Computed values

crystal	case	functional	remark	result
the reaction AlHCl* → AlCl* + H* on Co(0001)	-	harmonic transition-state theory on optB88-vdW//rev-vdW-DF2	the same calculation in rev-vdW-DF2 missed its lab check on barriers; the saddle is mainly another motion than the bond's breaking	base-10 logarithm of the forward reaction rate constant in s⁻¹ at 200 °C 10.8; base-10 logarithm of the forward reaction rate constant in s⁻¹ at 300 °C 11.2; base-10 logarithm of the forward reaction rate constant in s⁻¹ at 400 °C 11.4; log10 of the backward rate constant in site⁻¹ s⁻¹ at 300 °C and unit coverages 4.8
surface reaction NiCl(ads) → Ni(ads) + Cl(ads) on Si-terminated NiSi2(111)	-	harmonic transition-state theory on r2SCAN+rVV10//rev-vdW-DF2	the same calculation in rev-vdW-DF2 missed its lab check on barriers	base-10 logarithm of the forward reaction rate constant in s⁻¹ at 200 °C -0.1; base-10 logarithm of the forward reaction rate constant in s⁻¹ at 300 °C 2.1; base-10 logarithm of the forward reaction rate constant in s⁻¹ at 400 °C 3.7; log10 of the backward rate constant in site⁻¹ s⁻¹ at 300 °C and unit coverages -0.1
hfac ligand transfer from BHOC(CF3)(CHC(CF3)(O))* to the Rh(111) surface to give BH*	hfac: hexafluoroacetylacetonate	harmonic transition-state theory on optB88-vdW//rev-vdW-DF2	the same calculation in rev-vdW-DF2 missed its lab check on barriers	base-10 logarithm of the forward reaction rate constant in s⁻¹ at 200 °C -0.4; base-10 logarithm of the forward reaction rate constant in s⁻¹ at 300 °C 2.0; base-10 logarithm of the forward reaction rate constant in s⁻¹ at 400 °C 3.7; log10 of the backward rate constant in site⁻¹ s⁻¹ at 300 °C and unit coverages 7.0
the reaction SiFN(CH3)2* → N(CH3)2* + SiF* on Si-terminated tetragonal MoSi2(112)	-	harmonic transition-state theory on r2SCAN+rVV10//rev-vdW-DF2	the same calculation in rev-vdW-DF2 missed its lab check on barriers; the surface itself rearranges	base-10 logarithm of the forward reaction rate constant in s⁻¹ at 200 °C 11.8; base-10 logarithm of the forward reaction rate constant in s⁻¹ at 300 °C 12.0; base-10 logarithm of the forward reaction rate constant in s⁻¹ at 400 °C 12.2; log10 of the backward rate constant in site⁻¹ s⁻¹ at 300 °C and unit coverages 11.6
the reaction Al(CH3)2BrCl* → Al(CH3)2Cl* + Br* on Al-terminated γ-TiAl(110)	-	harmonic transition-state theory on r2SCAN+rVV10//rev-vdW-DF2	the same calculation in rev-vdW-DF2 missed its lab check on barriers; the slab's lower magnetic state isn't used	base-10 logarithm of the forward reaction rate constant in s⁻¹ at 200 °C 6.9; base-10 logarithm of the forward reaction rate constant in s⁻¹ at 300 °C 7.9; base-10 logarithm of the forward reaction rate constant in s⁻¹ at 400 °C 8.6; log10 of the backward rate constant in site⁻¹ s⁻¹ at 300 °C and unit coverages 6.6
CH2CC* → CH2* + C2* on the Si-terminated C49-TiSi2(021) surface (a < c < b)	-	harmonic transition-state theory on r2SCAN+rVV10//rev-vdW-DF2	the same calculation in rev-vdW-DF2 missed its lab check on barriers	base-10 logarithm of the forward reaction rate constant in s⁻¹ at 200 °C -0.3; base-10 logarithm of the forward reaction rate constant in s⁻¹ at 300 °C 2.0; base-10 logarithm of the forward reaction rate constant in s⁻¹ at 400 °C 3.5; log10 of the backward rate constant in site⁻¹ s⁻¹ at 300 °C and unit coverages 4.1
step in which adsorbed CH3CCHC(CH)O and adsorbed O react to give adsorbed CH3CCHC(C)O and adsorbed OH on Mo(321)	-	harmonic transition-state theory on rev-vdW-DF2	this method missed its lab check on barriers	200 °C forward rate constant per site at unit coverages, log10(k/s⁻¹) 1.6; 300 °C forward rate constant per site at unit coverages, log10(k/s⁻¹) 3.6; 400 °C forward rate constant per site at unit coverages, log10(k/s⁻¹) 5.0; log10 of the backward rate constant in site⁻¹ s⁻¹ at 300 °C and unit coverages 4.8
CH3C(C)CH2* → CH2C(C)CH2* + H* on the Mo/N-terminated β-Mo2N(001) surface	-	harmonic transition-state theory on r2SCAN+rVV10//rev-vdW-DF2	the same calculation in rev-vdW-DF2 missed its lab check on barriers	base-10 logarithm of the forward reaction rate constant in s⁻¹ at 200 °C 9.5; base-10 logarithm of the forward reaction rate constant in s⁻¹ at 300 °C 10.1; base-10 logarithm of the forward reaction rate constant in s⁻¹ at 400 °C 10.4; log10 of the backward rate constant in site⁻¹ s⁻¹ at 300 °C and unit coverages 4.5